{"compound": "O vacancy with added H and F near the interface of orthorhombic Hf0.5Zr0.5O2(100) on amorphous SiO2", "system": "in o-Hf₀.₅Zr₀.₅O₂, 0.3 Å away from interface 1", "method": "HSE", "remark": "one site in one model; this method missed its lab check", "isotropic Zr-91 hyperfine coupling of the atom with the most spin (charge state +1) [MHz]": 57.6}